First-principles data

[HSEsol] Na3TaSe4 [I-42m]: computed smallest direct gap = 3.396 eV
[evGW0@r2SCAN] Ag2BaGeSSe3 [P1, no. 1]: computed smallest direct gap = 1.645 eV
[PBE0-1/3] CsBe4As3 [P4/mmm]: computed smallest direct gap = 2.421 eV
[GW (G0W0@HSE06)] Zn2Pb2SeTe3 [P-4m2, no. 115]: computed smallest direct gap = 1.506 eV, median energy of the optical transitions = 4.115 eV
[DFT (LDA)] BiN2F5 [Immm, no. 71], +3% biaxial strain in the (100) plane: computed smallest direct gap = 2.528 eV
[GW (G0W0@HSE06)] PbSi4O9 [C2, no. 5]: computed smallest direct gap = 5.848 eV
[DFT-HSE06] BiRbCl6 [R-3m, no. 166]: computed smallest direct gap = 1.940 eV
[GW (G0W0@HSE06)] AsOF [P21, no. 4]: computed smallest direct gap = 7.048 eV